Computed values

| Crystal | Symmetry | Case | Theory | Valence band maximum below the vacuum level [eV] | measured |
|---|---|---|---|---|---|
| periclase (MgO) | - | (001) face, 8.4 Å film | LDA | 5.38 | MgO (Fm-3m): ionisation energy = 6.7 eV (MIES) |
| vacancy-ordered double perovskite Cl6Cs2Pb | Fm-3m | (111) face, 6.3 Å film | RPBE+D3(BJ) | 6.90 | - |
| AlP | - | (110) surface slab, about 10 Å thick | PBEsol | 5.71 | - |
| Ga3Al2AsSb4 | Imm2 | (100) surface, 4.3 Å film | r2SCAN | 5.15 | - |
| ordered Ge0.75Si0.25 | P-4m2 | (100) face, 5.9 Å film, hydrogen-capped | LDA | 4.69 | - |
| ordered Mg0.5Zn0.5O | P3m1 | (11-20) face, 8.2 Å film | PBEsol | 5.72 | - |
| HfO2 | Pca21 | (100) surface, 13.2 Å film | PW91 | 7.09 | - |
| S2Si | - | Se incorporated on the S sublattice in a sheet, 1 in 24 | PBE+D4 | 5.45 | - |
| zinc blende BP | F-43m | (110) face, 16.0 Å film | LDA | 5.64 | - |
| vacancy-ordered double perovskite Br6Cs2Sn | - | (111) face, 18.7 Å film | r2SCAN | 6.55 | - |
| ordered InSe0.5S0.5 | Pmn21 | (100) face, 6.1 Å film | PBE | 5.31 | - |
| CaCdH4O4 | P2/m | freestanding sheet, 2 layers | PBE+D3(BJ) | 4.56 | - |